Calculated properties

r2SCAN gives In3PAsSb in Pm (+2% biaxial strain in the (001) plane) an average volume per atom of 30.5 Å^3/atom.

SCAN+rVV10 predicts that Tl2Ga2S3Se in R3m (remark: doubtful: it includes the strain energy of another functional's geometry) has an E_form of -0.42 eV atom⁻¹.

r2SCAN predicts that Mo12IrPt3 in Fm-3 has a mass per unit volume of 12.92 g cm⁻³, an average nearest-neighbour interatomic distance of 2.562 angstrom, a unit-cell parameter a of 9.972 angstrom and a mean Pt-site bond distance (CN = 12) of 2.789 angstrom.

GFN1-xTB (tight binding) predicts that Ga2AlAs3 in I-4m2 has an average volume per atom of 23.2 Å^3/atom.

PET-OMAD-S (machine-learned potential) predicts that MgZn2HgSe4 in Ama2 has an E_form of -0.68 eV atom⁻¹.

r2SCAN+D3(BJ) gives Zr3Se2 in I4/mmm (at 4.5 GPa) a unit-cell parameter a of 3.593 angstrom, a unit cell dimension c of 15.71 angstrom, a mass per unit volume of 7.069 g cm⁻³, an average nearest-neighbour interatomic distance of 2.721 angstrom, a distance from selenium to the closest atom in its first coordination shell of 2.705 angstrom and a d_max from Se to its first coordination shell of 2.784 angstrom.

GFN1-xTB (tight binding) gives Ga3Al2P4Sb in Imm2 a compression modulus of 69 GPa.

PET-OMat-S (machine-learned potential) predicts that Mo4IrRhNi2 in P4/mmm has a compression modulus of 254 GPa.

r2SCAN gives Pb2NaCuS2F2 in P-4m2 (remark: doubtful) a directionally averaged hole effective mass (harmonic mean) of 1.323 m₀.

PBEsol gives BaSrCaRuO6 in F-43m (remark: not the ground state) an E_form of -2.28 eV atom⁻¹.

LDA gives Mn3Ga in P6_3/mmc (at 6 GPa) (remark: not the ground state) a net spin moment of 0.50 μB per atom. Experiment gives Mn3Ga (D022, I4/mmm) at ambient pressure a saturation moment per atom of 0.26 μB.

HSE06 gives Sr6TeS4Se in C2/m a distance from sulfur to the closest atom in its first coordination shell of 2.974 angstrom and a d_max from S to its first coordination shell of 3.134 angstrom.

PBEsol gives ThRhAs in F-43m an average volume per atom of 22.3 Å^3/atom.

HLE17 predicts that SrZnGeSe4 in Ama2 has a theoretical minimum direct band gap of 2.098 eV.

HSE06 gives Mg4Zr4CuPd7 in Cm an E_form of -0.69 eV atom⁻¹.

OFR2 gives RhNi2Cu2Al5 in P4mm an electronic DOS in a window of about ±0.2 eV centered on the Fermi energy of 0.348 states/eV per atom.

MACE-MPA-0 (machine-learned potential) predicts that NbMo2CrN4 in P3m1 has an E_form of -0.52 eV atom⁻¹.

HSE06 predicts that LiBa4Ta3O12 in Im-3m has a lowest photon energy hν with α ≥ 10 μm⁻¹ of 4.922 eV, a R at 589 nm of 12.21 %, a real part of the complex refractive index at 589 nm of 2.074, a k at 589 nm of 0.000, a real part of the complex refractive index at 193 nm of 2.232 and a k at 193 nm of 0.609.

r2SCAN predicts that La4AuAg2In in R-3m has a unit-cell parameter a of 5.431 angstrom, a unit cell dimension c of 26.53 angstrom, a mass per unit volume of 7.962 g cm⁻³ and an average nearest-neighbour interatomic distance of 3.223 angstrom.

PBEsol gives PbZrO3 in P2_1/m a compression modulus of 103 GPa. When PbZrO3 (orthorhombic (I), Pbam) is measured, the bulk modulus is 154 GPa (K0' fixed at 4, Birch-Murnaghan fit, X-ray diffraction).

PBEsol gives Ag2UF6 in P-62m (remark: doubtful: the gap is so narrow that the bands may be crossed or inverted) a theoretical band gap E_g of 0.05 eV.

PBEsol+D3(BJ) gives Al4GaNP4 in Imm2 (-1% uniaxial strain along [001]) a directionally averaged hole effective mass (harmonic mean) of 0.449 m₀.

r2SCAN gives Y4CoNi3Sn2 in Cm (-0.5% biaxial strain in the (010) plane) an electronic DOS in a window of about ±0.2 eV centered on the Fermi energy of 0.653 states/eV per atom, a strain-induced change in total energy of 0.442 meV per atom and an avg. in-plane stress (+ = tension) of -0.703 GPa.

GLLB-SC predicts that Mg2Al2Se5 in P-3m1 (at 2 GPa) has a theoretical band gap E_g of 3.05 eV.